Calculated properties

PBE+D3(BJ) run on TaWSe4 (space group P-3m1), -1.6% uniaxial strain along [1-100] finished: DOS near EF (about ±0.4 eV) = 0.356 states/eV per atom, E(ε) − E(0) = 2.809 meV atom⁻¹, σ_uniaxial (tensile > 0) = -2.650 GPa